Calculated properties

We ran DFT-PBEsol on CoSbZr₂ [#11] and found that its formation energy per atom is -0.60 eV atom⁻¹.
When Zr2Ti2Si3GeTe4 [C2] is calculated with PET-MAD-S 1.6 (machine-learned potential) (remark: doubtful: it relaxed to a cell whose proportions differ from the given one's by over 8%), the formation energy per atom is -0.78 eV atom⁻¹.
When Ca₂CoO₆Zn [#12] is calculated with DFT-PBEsol, the mean atomic volume is 10.7 A^3/atom.
We ran DFT-PBEsol on Ca₄O₁₀Zr₃ [#139] and found that its mean atomic volume is 13.9 A^3/atom.
We ran DFT (r2SCAN) on C₄Ge₂Si₃Sn₃ [#8] (-0.8% biaxial strain parallel to (001)) and found that its d_max from C to its first coordination shell is 2.360 Å and its out-of-plane strain normal to (001) is 0.358 %.
When TiCo2Zn3 [Cmmm] (on the lattice of MnCo2Zn3) is calculated with PBEsol+DMFT, the largest lasting magnetic moment of any d shell in the paramagnetic regime is 0.317 μB, the highest instantaneous on-site magnetic moment of the d electrons is 1.691 μB and the quasiparticle mass enhancement factor m*/m_b is 1.465.
We ran WC on CrPt₆V [#123] (+1.5% biaxial strain parallel to (001)) and found that its net magnetic moment μ is 0.50 μB per atom.
When C₄Hf₅O [#166] is calculated with HSE12s, the mean atomic volume is 12.4 A^3/atom.